Simulation summary

Ru (space group P63/mmc), N trapped at a vacancy, N next to 3 Ru by r²SCAN -> minimum N-Ru distance 1.94 Å, distance from N to the nearest ideal Ru lattice site (vacant) 1.04 Å